[r²SCAN] MgTaO3 in P-1, No. 2, no spin: formation enthalpy = -2.89 eV/atom